First-principles data

BEEF-vdW predicts that ordered Hf₀.₅Zr₀.₅B [Amm2] has a computed bandgap of 0.00 eV.
optB88-vdW predicts that Sc₂SeS₂ [Pm] has a computed bandgap of 1.17 eV.
WC predicts that Rb3AuBr2 [Immm] has a computed bandgap of 3.36 eV.
GGA-PBEsol predicts that Rb₅AuO₂Te [P4/mmm] has a computed bandgap of 1.29 eV.